With r²SCAN, we obtain for barium copper selenide (BaCu4Se4) in #87 a Cu–Se nearest-neighbor distance of 2.38 Å and a Ba–Se nearest-neighbor distance of 3.36 Å.
With HSE06, we obtain for potassium thallium lead sulfide (KTlPbS2) in #12 a calculated band gap of 1.63 eV.
With r2SCAN+rVV10, we obtain for C14H23NO2 in #2 an electron effective mass for density of states calculations of 4.2 mₑ, a 300 K effective density of conduction-band states NC of 2.2e+20 per cm³, an energy offset of the second conduction band from the first of 0.06 eV, a hole effective mass of 5.4 mₑ, a valence band DOS mass of 6.2 mₑ and an effective valence band density of states (300 K) of 3.8e+20 per cm³.
Calculations on NaLi3TiS4 in P-43m with r2SCAN shifted to the HSE06 gap yield a static refractive index n(0) of 1.97, an ε_inf of 3.87, an index of refraction at 589 nm of 2.06, a constringence of 15, a direct absorption edge (α = 1 μm⁻¹) of 4.08 eV and a calculated absorption threshold measured from the band-gap energy of 0.35 eV.
Calculations on Tl5SbSe4 in C2/m with r2SCAN+rVV10 yield a mean net atomic charge of Tl from Bader analysis of 0.45 e, a mean net atomic charge of Sb from Bader analysis of 1.04 e and a mean net atomic charge of Se from Bader analysis of -0.82 e.
With r²SCAN, we obtain for Sc3IrGa3Sn2 intermetallic in #189 a wavelength of the reflectance dip of 530 nm and a reflectivity at the dip of 47 %.
With r2SCAN+rVV10, we obtain for nickel platinum telluride (NiPt2Te6) in #12 an absorptive part ε2 of the interband dielectric function averaged from 800 to 2500 nm of 21.
With r2SCAN+rVV10, we obtain for C12H8Br2N4Ni in #58 an atomic volume of 12.9 Å³/atom.
With r²SCAN, we obtain for MgCu4Zn8 intermetallic in #87 a Cu–Zn nearest-neighbor distance of 2.51 Å and a Mg–Cu nearest-neighbor distance of 2.75 Å.
With r²SCAN, we obtain for barium dysprosium copper oxide (Ba2DyCu3O7) in #47 a ⟨V_Bader⟩(Ba) of 21.8 Å^3, a ⟨V_Bader⟩(Dy) of 12.7 Å^3, a ⟨V_Bader⟩(Cu) of 10.4 Å^3 and a ⟨V_Bader⟩(O) of 12.1 Å^3.
Calculations on LaScCu2Sn2 intermetallic in #164 with r²SCAN yield a R(450 nm) of 42 %, a R(550 nm) of 46 %, a R(633 nm) of 46 % and a R(650 nm) of 46 %.
Calculations on BaIrAgIn2 intermetallic in #123 with r²SCAN yield a Fermi-level density of states g(EF) in the presence of SOC of 0.32 per eV per atom.
With r²SCAN, we obtain for MgMn3Rh4 intermetallic in #47 a manganese 3d occupation number per atom of 5.5, an EF-referenced center of mass of the occupied Mn 3d partial DOS of -2.60 eV, a rhodium 4d occupation number per atom of 8.5 and an EF-referenced center of mass of the occupied Rh 4d partial DOS of -2.37 eV.
With r²SCAN, we obtain for La3Fe2Sn7 in Cmmm a calculated band gap with SOC of 0.00 eV.
Calculations on yttrium ruthenium germanide (Y3Ru2Ge4) in #12 with r²SCAN yield an absorptive part ε2 of the interband dielectric function averaged from 800 to 2500 nm of 32.
Calculations on ZrIr6Ga5 in Cmmm with r²SCAN yield an interband part of Im ε(ω) at a photon energy of 3 eV of 16 and an interband part of Im ε(ω) at a photon energy of 5 eV of 10.